First-principles data

compound	system	method	remark	result
InP (F-43m) with Sc on 6.25% of the In sites (1.2×10²¹ cm⁻³)	periodic array of neutral dopants, at the undoped r2SCAN+rVV10 lattice, no spin-orbit coupling	DFT (r2SCAN)	not checked against measurements	shift of the valence band edge on doping (aligned at the host's cores) -0.139 eV; spectral weight kept by the valence band edge 90 %; share of the valence band edge on Sc 5.1 %; shift of the conduction band edge on doping (aligned at the host's cores) 0.152 eV; spectral weight kept by the conduction band edge 94 %; share of the conduction band edge on Sc 0.6 %
bulk ZnTe (F-43m) in which P substitutes for 6.25% of the Te (N_P = 1.1×10²¹ cm⁻³)	periodic array of neutral dopants, at the undoped r2SCAN+rVV10 lattice, no spin-orbit coupling	LAK on r2SCAN geometries	not checked against measurements	shift of the valence band edge on doping (aligned at the host's cores) 0.074 eV; spectral weight kept by the valence band edge 97 %; share of the valence band edge on P 5.2 %; shift of the conduction band edge on doping (aligned at the host's cores) 0.017 eV; spectral weight kept by the conduction band edge 99 %; share of the conduction band edge on P 3.4 %